At the DFT (r2SCAN) level, Fe3Co2Be (space group No. 123) shows a calculated band gap of 0.0 eV.
At the DFT (r2SCAN) level, Li2IrTeSe5 (space group No. 11) shows a volume of 24 Å³ per atom.
According to r2SCAN+U, ScNbO4 (space group No. 30) has a density of 4.78 g/cm³.
According to r2SCAN+rVV10, α-BeSO4 has a net moment of 0.0 μB per atom.
At the DFT (r2SCAN) level, TiTaS6 (space group No. 2) shows a net moment of 0.0 μB per atom.
According to DFT (r2SCAN), Er2Mn2Fe15 (space group P63/mmc) (remark: 4f levels left out) has a calculated band gap of 0.0 eV.
According to r2SCAN+rVV10, MgSnO (space group No. 156) has a density of 5.64 g/cm³, an energy above competing phases of 457 meV/atom, a cohesive energy of 4.27 eV/atom and a states at Fermi level of 0.21 per eV per atom.
At the DFT (r2SCAN) level, LiFeAlH6 (space group P312) shows a volume of 8 Å³ per atom.
According to G0W0@r2SCAN, NaScGeS4 (space group Pnma) (gap: G0W0, wavelength: 589, thickness: 500) has a calculated band gap by G0W0 to which the spectrum is moved of 3.12 eV.
At the r2SCAN+DMFT at 600 K with a fixed double counting level, MgRh3 (space group No. 44) shows a magnetic ions' share of the states at the poorer edge of the gap by DMFT, taken as 0 if there is no gap or a wide band sets it of 0.00 %.
According to optB86b-vdW, W4Sb2Se11 (space group P312) has a density of 7.86 g/cm³ and an energy above competing phases of 19 meV/atom.
According to hybrid DFT (HSE06), Ti2VO6 (space group No. 136) has a calculated least direct gap of 2.80 eV, a density of 4.44 g/cm³ and an energy above competing phases of 46 meV/atom.
According to r2SCAN+rVV10, NdPd3H4 (space group No. 225) has an energy of formation of -0.4 eV per atom.
According to r2SCANh, Lu2MgTaO5N (space group P21) has a calculated band gap of 3.5 eV.
According to r2SCAN+rVV10, RbCaScS3 (space group No. 11) has a density of 3.08 g/cm³, an energy above competing phases of 36 meV/atom and a cohesive energy of 4.88 eV/atom.
At the r2SCAN+U level, CoSnO4 (space group No. 60) shows a largest atomic moment of 0.92 μB, a magnetisation of 0.00 T and a lead of parallel spins over the best other order of -5 meV per magnetic atom.
At the DFT (r2SCAN) level, HfO2 (space group No. 137) (gap: HSE06, wavelength: 589, thickness: 500) shows a calculated Kane energy of the transition across the least direct gap of 2.75 eV.
At the r2SCAN+U level, Sr3Co2O6 (space group R-3c) shows a shear modulus of 65 GPa and a Young's modulus of 167 GPa.
At the DFT (r2SCAN) level, Cu3GaO6 (space group No. 164) shows a calculated least direct gap of 0.43 eV.
At the DFT (r2SCAN) level, Th2BeSi3 (space group No. 69) shows a density of 7.85 g/cm³, an energy above competing phases of 9 meV/atom, a cohesive energy of 5.60 eV/atom and a states at Fermi level of 0.85 per eV per atom.
According to r2SCAN+rVV10, Bi2PtO6 (space group No. 150) has a calculated band gap of 0.0 eV.
According to r2SCAN+rVV10, the (001) face of AcBiOTeS (space group No. 129) has a surface energy of 0.2 J/m².
According to DFT (r2SCAN), Sn(PO4)Cl (space group C2/c) has a mass that the first step gives off as O2 of 3.2 %.
At the DFT (r2SCAN) level, Sc2Ir2B (space group No. 127) shows a density of 10.81 g/cm³, an energy above competing phases of 280 meV/atom, a cohesive energy of 6.44 eV/atom and a states at Fermi level of 0.36 per eV per atom.